Computed values

At the DFT-PBE level, Co2ZnSn (P4/mmm) shows a magnetic moment per atom of 0.11 μB/atom.